r2SCAN predicts that BaSi (space group No. 62) has a total magnetic moment per atom of 0.00 μB/atom.